First-principles data

compound	symmetry	case	functional	remark	total magnetic moment per atom [μB per atom]
orthorhombic VZn3	Fmmm	-	r²SCAN	-	0.61
rhombohedral KSe2Sm	R-3m	external pressure of 1 GPa	HSE	-	1.25
NiAu	P4/nmm	at 8 GPa	HSEsol	doubtful: the cells may be in different spin or electronic states, so their differences needn't come from the stated change	0.38
tetragonal Fe2S4Sr	I4/m	in the unit cell of BaFe2S4	GGA-PBEsol	-	0.00
tetragonal BiVZr	I4/mmm	-	GGA-PBEsol	-	0.17
tetragonal MnSnSr	P4/nmm	in the unit cell of BaMnSn	HSE	-	0.00
L12 Co3Ti	Pm-3m	-1.2% (110) biaxial strain	DFT-LDA	-	0.12
tetragonal Ba2F2FeO2	I4/mmm	in the unit cell of Sr2FeO2F2	HSE	-	0.57
monoclinic AuCoNa2O4	Cm	+0.75% (100) biaxial strain	WC	-	0.00
Mn3Ge4S3Se4	R3m	-	HSE	not the ground state	1.07
trigonal Fe2Ga2S5	P-3m1	ε = +2.4% along [11-20], all other strain components zero	rMS-RPBEl	not the ground state	0.89
orthorhombic Cr3FeW2	Amm2	in the unit cell of W2Cr3Mo	GGA-PBEsol	-	0.37
B2 CoTi	Pm-3m	[001], [110] shear strain component = +6.75%	r²SCAN	-	0.44
tetragonal ErFSe	P4/nmm	-	GGA-PBEsol	-	0.96
VGeO4	I-4	-3% uniaxial strain along [001]	MS-PBEl	-	0.17
tetragonal GaLaMn	P4/nmm	-	PBEsol+SOC	not the ground state	0.82